Q: What does SCAN give for Sn3SiO8 [Cmmm]?
A: The theoretical band gap is 1.89 eV.

Q: What does SevenNet-l3i5 (machine-learned potential) give for ScFe5 [P6/mmm] (at 2 GPa)?
A: The volume is 13.1 Å³/atom.

Task: estimate the PET-OMAD-S+D3(BJ) (machine-learned potential) result for YGa₂AlN₄ [No. 6].
Answer: energy of formation -1.05 eV/atom

Task: estimate the GGA-PBEsol result for ordered Na₀.₅Li₀.₅Se [No. 187].
Answer: density 3.556 g/cm³, mean distance to the nearest neighbour 2.654 Å, lattice constant a 4.419 Å and lattice constant c 20.75 Å

Task: estimate the GGA-PBEsol result for TiSb [No. 194] (remark: doubtful: it includes the strain energy of another functional's geometry).
Answer: energy of formation -0.47 eV/atom

Q: What does PET-OMAD-S (machine-learned potential) give for L11 PtCu [No. 166] (at 6 GPa)?
A: The volume is 13.0 Å³/atom.

Q: What does GGA-PBEsol give for PtGeNi₂Si₄ [No. 10]?
A: The density of states within about 0.2 eV of the Fermi level is 0.357 states/eV per atom.

Q: What does GGA-PBEsol give for a two-dimensional (2D) nanosheet of NbWS₄ (on the lattice of NbWSe4)?
A: The work function is 6.04 eV.